Compound; Space group; Method; Formation energy [eV per atom]
tetragonal RbScO₂; I4̄2d; HSE06 hybrid DFT; -2.82
NiLi7; Fm-3m; r2SCAN meta-GGA; 0.12